Computed values

| Compound | Space group | System | Method | Remark | Result |
|---|---|---|---|---|---|
| amorphous In-Ga oxide (In:Ga = 3:1) | - | Ga atom (bonded to 5 O; 3.66 Å from the defect) at an O vacancy (charge +2; the missing O was bonded to 3 In; nearest metals In at 2.3 Å, In at 2.4 Å, In at 2.5 Å, In at 2.8 Å and Ga at 3.7 Å) | r2SCAN | such values missed their lab check; a learned potential made the glass | C_Q (e²qQ/h) of ⁷¹Ga 21.7 MHz; quadrupolar asymmetry parameter η_Q 0.44 |
| (CH3)3CNH2* on the N-terminated ε-TaN(10-11) surface | - | - | rev-vdW-DF2 | - | ΔZPVE on adsorption 0.07 eV; q_ads (Bader) 0.03 e; change in work function due to adsorption of one adsorbate per 1.12 nm² -0.94 eV; highest harmonic vibrational frequency of the adsorbate 3317 cm^-1 |
| F loss from adsorbed Mo(NH)F6 to give Mo(NH)F5* and F* on β-Mo2N(001) with Mo/N termination | - | - | RPBE//rev-vdW-DF2 | this method puts whole depositions too far uphill | surface reaction energy ΔE, each adsorbate in its own cell -1.31 eV |
| α-cristobalite SiO2(101) with 4.9 single silanols per nm² | - | surface O atom (bonded to Si, and to Hf of the adsorbate; 0.4 Å below the adsorbate-free surface's top heavy atom) beside the adsorbed product of the step O-H* + HfCp(NMe2)3 → O-Hf(NMe2)3* + CpH, coverage 0.61 per nm² | r2SCAN+rVV10 | the product may have lower forms | internuclear distance of the oxygen-silicon bond 1.59 Å; surface–adsorbate O–Hf bond length 1.98 Å |
| Rh2Si(011) surface | Pnma | outer planes as cut: Rh2/Rh2/Si2/Si2 at depths of 0.0/0.9/1.1/2.1 Å, axes: 5.5 × 3.9 × 7.4 Å | r2SCAN+rVV10//rev-vdW-DF2 | not checked against measurements | E_vac − E_F 4.5 eV |
| HfZrO4 | Pc | interstitial carbon (C_i) diffusion, an ordered alloy, path: the lowest for long-range travel along one line, charge -2 | r2SCAN | not checked against measurements | migration barrier 1.28 eV |
| gas-phase ion-pair formation e⁻ + Si(SiMe3)Cl2 → SiCl2⁻ + SiMe3⁺ + e⁻ | - | - | PBE0-D3(BJ)//ωB97X-D3(BJ) | not checked against measurements | minimum energy thermochemically required for the reaction at 0 K 6.88 eV |
| Ag in place of one Si atom 3.1 Å below the Si-terminated PtSi(011) surface | - | axes b < a < c | r2SCAN+rVV10 on rescaled rev-vdW-DF2 geometries | the same calculation in rev-vdW-DF2 missed its lab check on pure metals | substitutional formation energy E_form (Ag supplied by solid silver, Si removed to solid silicon) 1.35 eV; E_segr from a like site at 5.1 Å depth to this site (negative if exothermic) 0.15 eV |
| substitutional Al at the Co site 0.7 Å below the Si-terminated CoSi2(111) surface | - | structural relaxation displaces aluminum from the site | RPBE on rescaled rev-vdW-DF2 geometries | the same calculation in rev-vdW-DF2 missed its lab check on pure metals; the thin clean slab is slightly more stable with its upper planes slid | substitution energy of Al for Co relative to solid Al and ferromagnetic bulk Co 1.13 eV; E_segr from a like site at 3.8 Å depth to this site (negative if exothermic) -1.19 eV |
| amorphous InGaZnO4 (cooled at 3 K/ps) | - | In atom (bonded to 5 O at 2.06 to 2.31 Å) (the higher in coupling of 2 such), defect-free, quenched sample 5 | r2SCAN with semicore states | such values missed their lab check, which had only other elements; a learned potential made the glass | C_Q(¹¹⁵In) 345 MHz |
| PH adsorbed on the Al/Ir termination of IrAl(110) | - | - | RPBE//rev-vdW-DF2 | the same calculation in rev-vdW-DF2 missed its lab check | energy of formation from PH3(g) and H2(g) -1.05 eV |
| wurtzite-structure GaN with 33.3% of its cation sites occupied by Y | - | (0001) film, +2% biaxial strain, Ga32Y16N48 SQS cell, homogeneous polarization switching via the h-BN-like structure | r2SCAN | the same calculation in r2SCAN+rVV10 missed its lab check; real films switch at far lower fields | intrinsic coercive field for forward switching, from the steepest slope of the energy path 23.8 MV/cm; ideal coercive field from the steepest point of the switching energy profile, backward 24.0 MV/cm |